Calculated properties

Compound; System; Theory; Remark; Core-level As 3d5/2 binding-energy shift (relative to the substrate's own line) [eV]; Initial-state part of the As 3d5/2 shift (relative to the substrate's own line) [eV]; Final-state (screening) part of the As 3d5/2 shift (relative to the substrate's own line) [eV]
clean GaAs(110) surface; "surface As atom (bonded to 3 Ga, and to Si of the adsorbate; 0.4 Å below the adsorbate-free surface's top heavy atom) beside reacted SiH2Cl2 (split into ClH2Si (on As) and Cl (on Ga)), adsorbed at an areal density of 0.74/nm²"; r²SCAN ΔSCF on r²SCAN+rVV10 geometries; "its lab check passed, but had no case like this; other products may be lower"; 0.52; 0.26; 0.26